Computed values

In3PAsSb in Cm, -1.5% uniaxial strain along [100] by SevenNet-0 (machine-learned potential) -> mean atomic volume 30 Å3/atom